Simulation summary

| Compound | Space group | Functional | Result |
|---|---|---|---|
| intermetallic TiAl7 | #123 | r2SCAN meta-GGA | density 3.10 g/cm³; formation energy with respect to competing phases 52 meV atom⁻¹; cohesive energy (E_coh) 3.90 eV atom⁻¹; electronic density of states at the Fermi level N(EF) 0.56 per eV per atom |
| W5B4C3 | #187 | r2SCAN meta-GGA | formation energy -0.27 eV atom⁻¹ |
| strontium niobium oxide SrNb3O8 | #38 | r2SCAN meta-GGA | G-modulus 69 GPa; Young's modulus (Y) 186 GPa |
| BaHg5 | P6/mmm | r2SCAN meta-GGA | formation energy -0.37 eV atom⁻¹ |